Calculated properties

bare W(110), surface W atom (bonded to H and 10 W, and to C of the adsorbate; 0.1 Å above the adsorbate-free surface's top heavy atom) beside intact adsorbed SiMe3(NHSiMe3), coverage 0.88 per nm² by r2SCAN ΔSCF on r2SCAN+rVV10 geometries (remark: its lab check passed, but had no case like this; at best metastable, as a reacted form is lower) => W 4f7/2 core-electron binding energy (CEBE) from EF on a scale anchored to one measured line 31.21 eV, W 4f7/2 relative binding energy (substrate line set to zero) -0.18 eV, W 4f7/2 initial-state shift vs. the substrate line 0.00 eV, final-state term of ΔEB(W 4f7/2) relative to the substrate peak -0.18 eV